First-principles data

TiPbSr2O6 in No. 99, +1% uniaxial strain along [100], other dimensions held by GGA-PBEsol -> directionally averaged hole effective mass (harmonic mean) 1.458 m_0
Ga3Sc2YN6 in No. 5, +0.5% biaxial strain in the (010) plane by GGA-PBEsol -> directionally averaged hole effective mass (harmonic mean) 0.418 m_0, strain-induced change in total energy 0.636 meV atom⁻¹, mean in-plane stress (negative in compression) 2.056 GPa
KYPdO3 in Imm2 by r²SCAN (remark: doubtful) -> directionally averaged hole effective mass (harmonic mean) 2.090 m_0
ordered Ga0.5Al0.5P0.25As0.75 in No. 8, +1% uniaxial strain along [100] by r²SCAN -> directionally averaged hole effective mass (harmonic mean) 0.218 m_0, strain-induced change in total energy 0.920 meV atom⁻¹, axial stress under uniaxial loading (tensile positive) 1.406 GPa
ordered Sn0.25Ge0.75Te in No. 8, -1% biaxial strain in the (001) plane by GGA-PBEsol (remark: doubtful: the gap is so narrow that the bands may be inverted) -> directionally averaged hole effective mass (harmonic mean) 0.133 m_0
ordered In0.2Ga0.8As in No. 160, at 8 GPa by GGA-PBEsol -> directionally averaged hole effective mass (harmonic mean) 0.135 m_0
ordered ZnSe0.5Te0.5 in No. 156, -2.4% uniaxial strain along [0001] by r²SCAN -> directionally averaged hole effective mass (harmonic mean) 0.319 m_0, strain-induced change in total energy 4.661 meV atom⁻¹, axial stress under uniaxial loading (tensile positive) -2.357 GPa
SiS2, 2D slab by revPBE+D3(BJ) -> directionally averaged hole effective mass (harmonic mean) 0.624 m_0
BaSrTi2O6 in P4/mmm, -0.8% uniaxial strain along [110] by GGA-PBEsol (remark: doubtful) -> directionally averaged hole effective mass (harmonic mean) 1.147 m_0
ordered In0.5Ga0.5Se0.25Te0.75 in No. 42, -1.5% biaxial strain in the (100) plane by r²SCAN+rVV10 (remark: doubtful: the gap is so narrow that the bands may be inverted) -> directionally averaged hole effective mass (harmonic mean) 0.298 m_0
Li3PS4 in No. 121 by r²SCAN -> directionally averaged hole effective mass (harmonic mean) 1.379 m_0
ordered Sn0.5Ge0.25Si0.25O2 in No. 5 by GGA-PBEsol (remark: doubtful) -> directionally averaged hole effective mass (harmonic mean) 4.342 m_0
Ca2SO in No. 123 by r²SCAN+rVV10 -> directionally averaged hole effective mass (harmonic mean) 0.771 m_0
Mo2WS6 in No. 8, +3% biaxial strain in the (001) plane, other dimensions held by PBE+D3(BJ) -> directionally averaged hole effective mass (harmonic mean) 0.823 m_0, strain-induced change in total energy 25.96 meV atom⁻¹, mean in-plane stress (negative in compression) 7.842 GPa
cubic perovskite SnSrO3 by r²SCAN (remark: doubtful) -> directionally averaged hole effective mass (harmonic mean) 1.028 m_0
ordered Sc0.4In0.2Ga0.4N in No. 166 by GGA-PBE -> directionally averaged hole effective mass (harmonic mean) 0.693 m_0
ordered Zn2Ge0.5Si0.5O4 in No. 82, +2.4% shear strain between [001] and [100] by GGA-PBEsol (remark: doubtful) -> directionally averaged hole effective mass (harmonic mean) 2.634 m_0
polar orthorhombic ZrO2, -1% biaxial strain in the (001) plane by r²SCAN -> directionally averaged hole effective mass (harmonic mean) 1.995 m_0, strain-induced change in total energy 3.687 meV atom⁻¹, mean in-plane stress (negative in compression) -4.793 GPa
TiSnPb2O6 in No. 99 by GGA-PBEsol -> directionally averaged hole effective mass (harmonic mean) 0.591 m_0, total-energy difference E − E_P4/mmm -31.59 meV atom⁻¹
gamma-Si3N4, +1.2% biaxial strain in the (001) plane by GFN1-xTB (tight binding) -> directionally averaged hole effective mass (harmonic mean) 0.877 m_0, strain-induced change in total energy 4.070 meV atom⁻¹, mean in-plane stress (negative in compression) 5.900 GPa
SnLiCsN2 in No. 115, -0.5% biaxial strain in the (001) plane by r²SCAN (remark: doubtful) -> directionally averaged hole effective mass (harmonic mean) 1.600 m_0
In3TeSeS in No. 8, +2% biaxial strain in the (100) plane by r²SCAN+rVV10 -> directionally averaged hole effective mass (harmonic mean) 0.243 m_0
Sc2ZrSiO7 in Cmc21 by DFT-LDA (remark: doubtful) -> directionally averaged hole effective mass (harmonic mean) 1.593 m_0
SnSi2O6 in No. 5, on the lattice of Si2GeO6 by r²SCAN (remark: doubtful) -> directionally averaged hole effective mass (harmonic mean) 2.546 m_0